## pristine (-111) facet of m-ZrO2, Si atom (bonded to 3 H and N, and to O of the surface) of intact adsorbed SiH3(NiPr2), adsorbate coverage of 0.75 per nm²
r2SCAN+rVV10 results
shortest Si–H bond: 1.48 Å
longest Si–H bond length: 1.64 Å
Si-N bond distance: 1.76 Å
adsorbate–surface Si–O bond length: 1.71 Å
height z (z = 0 at the top heavy atom of the adsorbate-free surface): 1.1 Å